{"formula": "cubic BaZrO3", "sg": "Pm-3m", "case": "neutral Zr interstitial, 40-atom cell", "xc": "DFT (PBEsol)", "largest atomic shift in the host crystal [Å]": 0.518}